Q: What does r²SCAN+rVV10, with faces that a learned potential relaxed and DFT didn't give for CuGa3As2Te2 in P-4m2?
A: The formation energy of a 5 nm particle, from slabs that a learned potential relaxed and DFT didn't is -0.235 eV per atom.

Task: estimate the r²SCAN, against HSE06's band edges result for magnesium at an interstitial site (Mg(i)) in X2-scandium monosilicate.
Answer: defect's donor level, below the conduction-band bottom 0.72 eV and defect's deepest level, from the nearer band edge 1.06 eV